DFT results

r²SCAN run on IrCo4Ni2 (space group R3m) finished: DOS within ~0.2 eV of E_F = 0.938 states/eV per atom, spin polarisation near the Fermi level = -59.42 %, maximum local spin moment = 2.000 Bohr magnetons
vdW-DF2 run on Cr7V (space group No. 139), (100) slab, d_slab = 6.0 Å finished: DOS within ~0.2 eV of E_F = 1.276 states/eV per atom
BEEF-vdW run on MnSb2 (manganese diantimonide) (space group No. 205), (001) slab, d_slab = 12.9 Å finished: DOS within ~0.2 eV of E_F = 0.671 states/eV per atom, spin polarisation near the Fermi level = -18.78 %, maximum local spin moment = 2.789 Bohr magnetons
vdW-DF run on NaO3 (space group Imm2), (010) surface, 16.2 Å film finished: DOS within ~0.2 eV of E_F = 0.361 states/eV per atom
GGA-PBEsol run on Sn2AgRh2, thin film exposing the (100) face, about 11 Å thick, orientation given in the ordered crystal's axes, with iridium in place of the outermost rhodium finished: DOS within ~0.2 eV of E_F = 0.556 states/eV per atom
r²SCAN run on PtTe5 (space group No. 10), (100) slab, d_slab = 5.1 Å finished: DOS within ~0.2 eV of E_F = 0.565 states/eV per atom
TM run on YPtNi (space group P-62m) finished: DOS within ~0.2 eV of E_F = 0.565 states/eV per atom
r2SCAN+SOC run on Al4Ta2Zr (space group No. 139), (101) slab, d_slab = 4.2 Å finished: DOS within ~0.2 eV of E_F = 0.826 states/eV per atom
r²SCAN run on Rh3In (space group I4/mmm), (100) surface, 3.9 Å film finished: DOS within ~0.2 eV of E_F = 1.393 states/eV per atom
r²SCAN run on Zn2HfSc (space group No. 123) finished: DOS within ~0.2 eV of E_F = 0.702 states/eV per atom, ⟨v_F⟩ = 3.149 10⁵ m/s
r²SCAN run on AlAg6 (space group No. 148) finished: DOS within ~0.2 eV of E_F = 0.291 states/eV per atom
rMS-RPBEl run on AgHfSc (space group No. 62), (001) slab, d_slab = 18.1 Å finished: DOS within ~0.2 eV of E_F = 1.469 states/eV per atom
HSE run on GaPdSrBa (space group No. 160), (11-20) slab, d_slab = 6.7 Å finished: DOS within ~0.2 eV of E_F = 0.619 states/eV per atom
SOGGA run on InZnSr4 (space group No. 123), (110) slab, d_slab = 8.4 Å finished: DOS within ~0.2 eV of E_F = 0.904 states/eV per atom
BEEF-vdW run on Mn2La3N5 (space group No. 71), (100) slab, d_slab = 3.6 Å (remark: not the ground state) finished: DOS within ~0.2 eV of E_F = 0.320 states/eV per atom, spin polarisation near the Fermi level = 41.53 %, maximum local spin moment = 3.357 Bohr magnetons
rev-vdW-DF2 run on LaPdHg (space group P-62m), (10-10) surface, 6.7 Å film (remark: doubtful) finished: DOS within ~0.2 eV of E_F = 0.697 states/eV per atom